First-principles data

Crystal; Theory; Remark; Activation barrier from the adsorbed reactant [eV]
elementary step cyclo[C(C(C)(CH₃))CHCHC(CO)CHCH]* -> cyclo[C(C(C)(CH₃))CHCHC(C)CHCH]* + O* on the Ru(10-11) surface; RPBE//rev-vdW-DF2; -; 1.02
Zn–Br bond cleavage in adsorbed ZnBr on Mo(110), leaving Zn* and Br*; r2SCAN+rVV10//rev-vdW-DF2; the same calculation in rev-vdW-DF2 missed its lab check; 0.09